Computed values

near-interfacial silicon vacancy in a SiO₂/Si₀.₇₅Ge₀.₂₅ heterostructure ((001) orientation, Si₀.₇₅Ge₀.₂₅ strained in plane to match silicon), Si₀.₇₅Ge₀.₂₅ side of interface 1, d = 3.5 Å, NN = 1 Ge + 3 Si by hybrid DFT (HSE06) (remark: one site in one model; one charge is only metastable; a nearby site is lower; a lower state of another sort isn't counted; includes a wider rearrangement of the stack; this method missed its lab check) => transition level above valence band of Si0.75Ge0.25 (+1/0) -0.38 eV, transition level below conduction band of Si0.75Ge0.25 (+1/0) 1.29 eV, transition level above valence band of amorphous SiO2 (+1/0) 3.36 eV, transition level below conduction band of amorphous SiO2 (+1/0) 4.12 eV